Crystal, Case, Method, Remark, +2/+1 CTL with respect to the VBM of Si [eV], +1/0 CTL with respect to the VBM of Si [eV]
a Si vacancy near the interface of SiO2 on Si(001) (model 3), "8.8 Å into the Si from interface 2, at a site bonded to 4 Si", TASK, one site in one model; one charge is only metastable; the same calculation in HSE06 missed its lab check, -0.45, -0.17